Computed values

Task: estimate the r2SCAN meta-GGA result for LiH2OCl (#63) (biaxially strained by -0.75% in the (100) plane).
Answer: lowest zone-centre optic mode frequency (negative when imaginary) 97.98 1/cm

Q: What does DFT (PBEsol) give for RuNiAl2 (#123) (biaxially strained by -1% in the (110) plane)?
A: The εzz (z normal to the (110) plane) is 0.610 %.

Q: What does PET-OMat-S+D3(BJ) (machine-learned potential) give for MgSiN2 (R-3m)?
A: The volume is 8.3 A^3/atom.

Q: What does DFT (PBE) give for SrMgSe2 (#166) (biaxially strained by -0.75% in the (0001) plane)?
A: The volume is 25.5 A^3/atom.

Q: What does DFT (PBEsol) give for PdSnSb2 (#160) ([11-20]–[1-100] shear strain: +1.5%)?
A: The average nearest-neighbor distance is 2.649 Å, the shortest Pd nearest-neighbour distance is 2.585 Å and the distance from palladium to the furthest atom in its first coordination sphere is 2.614 Å.

Q: What does DFT (PBEsol) give for BO2N (#25)?
A: The density is 2.560 g/cm³, the average nearest-neighbor distance is 1.432 Å, the cell parameter a is 2.327 Å, the cell parameter along the b axis is 2.745 Å and the average distance from the O site to its 4 nearest neighbors is 1.880 Å.

Task: estimate the SevenNet-l3i5+D3(BJ) (machine-learned potential) result for PbGeSi2O8 (#5).
Answer: G_Hill 18.49 GPa, Young's modulus E in the Hill approximation 42.57 GPa, Poisson's ratio (Hill) 0.151, longitudinal wave speed cL in a polycrystal 3.229 km s⁻¹, vt (polycrystal) 2.070 km s⁻¹ and Debye temperature from elastic constants 275.2 K

Q: What does r2SCAN meta-GGA give for Ag2Cu3InSn2 (Pm)?
A: The cell parameter a is 5.356 Å, the cell parameter along the b axis is 4.192 Å, the length of lattice vector c is 6.465 Å, the density is 8.750 g/cm³, the average nearest-neighbor distance is 2.649 Å and the conventional unit cell angle β is 97.37 deg.

Q: What does MACE-MPA-0 (machine-learned potential) give for PtIrGeSi (#31)?
A: The K0 is 191 GPa.

Q: What does DFT (PBEsol) give for LiMo3S6 (P-3m1) (at 4.5 GPa)?
A: The near-Fermi-level density of states (DOS, window half-width ≈ 0.2 eV) is 0.521 states/eV per atom.

Task: estimate the PET-MAD-S 1.6 (machine-learned potential) result for TaNi2 (I4/mmm) (at 15 GPa).
Answer: lowest zone-centre optic mode frequency (negative when imaginary) 198.0 1/cm

Task: estimate the r2SCAN meta-GGA result for KNaH2S2 (Pm) (-0.5% biaxial strain in the (001) plane).
Answer: total (electronic + ionic) dielectric constant 10.8

Q: What does DFT (PBEsol) give for Ti3CN2 (#164)?
A: The volume is 9.5 A^3/atom.

Q: What does DFT (PBEsol) give for Ir4Ni4Ge3Si5 (#6)?
A: The near-Fermi-level density of states (DOS, window half-width ≈ 0.4 eV) is 0.336 states/eV per atom.

Task: estimate the WC result for a sheet of Ga2SeS (remark: doubtful).
Answer: electron affinity (EA) 3.88 eV

Task: estimate the rev-vdW-DF2 result for GaB2N2P (#8).
Answer: shortest Ga nearest-neighbour distance 1.839 Å and distance from gallium to the furthest atom in its first coordination sphere 1.844 Å